{"compound": "MgAl", "space_group": "P2/m", "system": "(001) surface, 15.1 Å film", "method": "MACE-MPA-0 (machine-learned potential)", "surface energy γ [J/m2]": 0.58}
{"compound": "N2 Si1 Zn1(11-20)", "space_group": "No. 156", "system": "10.7 Å thick", "method": "r2SCAN+D3(BJ)", "surface energy γ [J/m2]": 1.41}
{"compound": "Fe1 Ni1(10-10)", "space_group": "No. 166", "system": "3.6 Å thick", "method": "EAM (force field)", "surface energy γ [J/m2]": 1.84}
{"compound": "In", "space_group": "Im-3m", "system": "(111) surface, 7.7 Å film", "method": "MACE-MPA-0 (machine-learned potential)", "surface energy γ [J/m2]": 0.37, "observed": "In (I4/mmm): mean surface energy = 0.63 J/m² (generally measured just below the melting point)"}
{"compound": "NbW4", "space_group": "I4/mmm", "system": "(110) surface, 6.7 Å film", "method": "PBEsol", "surface energy γ [J/m2]": 3.48}
{"compound": "ordered Cd₀.₅Zn₀.₅O(010)", "space_group": "No. 26", "system": "6.1 Å thick", "method": "LDA", "surface energy γ [J/m2]": 1.04}
{"compound": "P1 Ta1(11-20)", "space_group": "No. 187", "system": "16.4 Å thick", "method": "PBE", "remark": "doubtful: it includes the strain energy of another functional's geometry", "surface energy γ [J/m2]": 2.60}
{"compound": "Be1 S3 Zn2(11-20)", "space_group": "No. 156", "system": "5.5 Å thick", "method": "MACE-MPA-0 (machine-learned potential)", "surface energy γ [J/m2]": 0.46}
{"compound": "C1 Ge1 Si1 Sn1(11-20)", "space_group": "No. 156", "system": "5.6 Å thick", "method": "RPBE", "remark": "doubtful: it includes the strain energy of another functional's geometry", "surface energy γ [J/m2]": 0.77}
{"compound": "B1 YSb(001)", "system": "15.3 Å thick", "method": "PBE", "remark": "doubtful: it includes the strain energy of another functional's geometry", "surface energy γ [J/m2]": 0.56}
{"compound": "C2 Sc1 Ta1(11-20)", "space_group": "No. 166", "system": "9.5 Å thick", "method": "PBEsol", "surface energy γ [J/m2]": 3.37}
{"compound": "ordered GaP₀.₅As₀.₅(11-20)", "space_group": "No. 160", "system": "5.8 Å thick", "method": "r2SCAN", "remark": "doubtful: it includes the strain energy of another functional's geometry", "surface energy γ [J/m2]": 0.84}
{"compound": "ordered Hf₀.₅Ti₀.₅N(110)", "space_group": "No. 123", "system": "4.4 Å thick", "method": "PET-MAD-S 1.6 (machine-learned potential)", "surface energy γ [J/m2]": 1.49}
{"compound": "Co1 Ni1 Si2 Zr1(100)", "space_group": "No. 119", "system": "5.6 Å thick", "method": "LDA", "remark": "doubtful: it includes the strain energy of another functional's geometry", "surface energy γ [J/m2]": 2.81}
{"compound": "Ag1 Al1 Cu1(11-20)", "space_group": "No. 156", "system": "4.2 Å thick", "method": "PET-MAD-S 1.6 (machine-learned potential)", "surface energy γ [J/m2]": 1.31}
{"compound": "C1 Hf2 N3 Zr2(11-20)", "space_group": "No. 164", "system": "6.3 Å thick", "method": "MACE-MPA-0 (machine-learned potential)", "surface energy γ [J/m2]": 2.42}
{"compound": "SnGeO4", "space_group": "P21/c", "system": "(010) surface, 9.8 Å film", "method": "PBEsol", "surface energy γ [J/m2]": 1.42}
{"compound": "Co5 Fe2(100)", "space_group": "No. 12", "system": "4.1 Å thick", "method": "PBE", "remark": "doubtful: it includes the strain energy of another functional's geometry", "surface energy γ [J/m2]": 2.30}
{"compound": "Al1 As1 B1 Bi1(11-20)", "space_group": "No. 160", "system": "5.9 Å thick", "method": "MS2", "remark": "doubtful: it includes the strain energy of another functional's geometry", "surface energy γ [J/m2]": 0.69}
{"compound": "LaTaO4", "space_group": "Cmc21", "system": "(010) surface, 7.5 Å film", "method": "PBE", "surface energy γ [J/m2]": 0.64}
{"compound": "TaAsP", "space_group": "C2/m", "system": "(100) surface, 4.0 Å film", "method": "r2SCAN", "surface energy γ [J/m2]": 1.14}
{"compound": "ordered Cd₀.₅Zn₀.₅Te(11-20)", "space_group": "No. 156", "system": "6.6 Å thick", "method": "PBE", "surface energy γ [J/m2]": 0.21}
{"compound": "rock-salt NaF", "space_group": "Fm-3m", "system": "(001) surface, 11.6 Å film", "method": "PBEsol", "surface energy γ [J/m2]": 0.29}
{"compound": "wurtzite MgO(11-20)", "space_group": "No. 186", "system": "6.6 Å thick", "method": "PBEsol", "remark": "doubtful: it includes the strain energy of another functional's geometry", "surface energy γ [J/m2]": 1.47, "observed": "MgO (Fm-3m): surface energy = 1.2 J/m² (298 K)"}